1. rhombohedral SrNiC$_{2}$O$_{6}$ (R$\bar{3}$m): PBE+U a 4.979 Å, lattice parameter c 16.54 Å
2. rock-salt TiC, +1.5% equibiaxial strain in (001): PBEsol minimum optical phonon frequency ω$_{min}$ at the Γ point (imaginary modes negative) 499.8 cm-1
3. trigonal Ag$_{2}$PbGeO$_{4}$ (P$\bar{3}$m1), 4 GPa: PET-OMAD-S (machine-learned potential) atomic volume 14.4 Å³ per atom
4. HfSeTe, 2D slab: r²SCAN electron affinity χ 4.69 eV
5. tetragonal Fe-Pd-Ni compound Fe$_{6}$PdNi (P4/mmm): r²SCAN net magnetization 2.26 μB/atom
6. tetragonal strontium titanium ruthenium oxide (Sr$_{2}$TiRuO$_{6}$) (P4/mmm), +3.6% equibiaxial strain in (100): PBEsol density of states N(E) averaged over approximately E$_{F}$ ± 0.2 eV 0.316 states/eV per atom, spin polarization P close to the Fermi level 6.21 %, maximum site-projected spin moment 0.326 μB
7. trigonal HfSSe (P$\bar{3}$m1): PBE+D3(BJ) computed band-gap energy 0.16 eV
8. hexagonal strontium chromium nitride (Sr$_{3}$CrN$_{3}$) (P6$_{3}$/m), uniaxially strained by +1% along [0001]: PBE average lateral strain -0.398 %